## LaPd₄Sn₆, thin (001)-oriented layer, about 10 Å thick (on the ordered crystal's own axes), with Ge for the outermost Sn
HSE06 results
remark: doubtful
work function: 4.58 eV

## CrFe₂Rh₃ (space group Cmmm), (010) surface plane, 16.8 Å film
PBEsol results
remark: doubtful
work function: 4.83 eV

## GaAl₂P₃ (space group C222₁), (110) surface plane, 15.5 Å film
PBEsol results
ionization potential (IP): 5.56 eV

## La₄BiTe₇ (space group P-4m2), neutral bismuth antisite on the tellurium site (site 4 of 5), 24-atom cell, from the pure elements
PBEsol results
energy of formation: 1.79 eV

## Pd₃Te₄ (space group C2/m)
HISS results
volume per atom: 23.1 A^3/atom

## In₃Ga₂N₅ (space group Cm), neutral nitrogen interstitial, 30-atom cell
LDA results
remark: doubtful: the moment doesn't fit the electron count, so bands are partly filled on this k-mesh
total magnetic moment per cell: 1.125 μB
maximum local spin moment: 0.497 μB

## Co3CuAl2 (space group P4mm)
r2SCAN results
N(E) within ~0.4 eV of E_F: 0.633 states/eV per atom
spin polarisation in the vicinity of the Fermi level: -35.52 %
maximum local spin moment: 1.682 μB

## Cd₄HgSTe₄ (space group R3m), (11-20) surface plane, 4.5 Å film
PBEsol results
ionization potential (IP): 5.37 eV